First-principles data

DFT (PBEsol) gives Sc$_5$InN$_6$ (No. 12) ((100)-plane biaxial strain: +1%) a computed smallest direct gap of 1.239 eV.